Computed values

Formula, System, Functional, Remark, Threshold recoil energy [eV], Ratio of the threshold recoil energy to the frozen-atom removal energy
(101) face of low-cristobalite SiO₂ carrying 4.9 F atoms per nm², "recoil ejection of F from the surface, F recoil perpendicular to and away from the surface, outermost site, 1 F–Si surface bond, cell area 1.63 nm², 0 K", r2SCAN molecular dynamics, not checked against measurements, 8.18, 1.16
initially adsorbate-free Cu(111) slab with Br added at an areal density of 1.5 nm⁻², "recoil ejection of Br from the surface, topmost Br, bonded to 3 Cu atoms of the slab, initial velocity along the outward normal, 0.66 nm² supercell, T = 0 K", r2SCAN molecular dynamics, this method missed its lab check on differences between elements' cohesive energies, 3.37, 1.05
"Ru(0001), with a full layer of H in fcc hollows", "recoil ejection of H from the surface, topmost H, bonded to 3 Ru atoms of the slab, initial velocity along the outward normal, 1.01 nm² supercell, T = 0 K", r2SCAN molecular dynamics, this method missed its lab check on differences between elements' cohesive energies, 2.91, 1.00
"TiN (100) (bare starting surface, added chlorine coverage 1.4 nm⁻²)", "recoil ejection of Cl from the surface, Cl recoil perpendicular to and away from the surface, outermost site, 1 Cl–Ti surface bond, cell area 0.71 nm², 0 K", r2SCAN molecular dynamics, not checked against measurements; the fragment may still share charge with the slab where its flight was stopped, 4.34, 0.96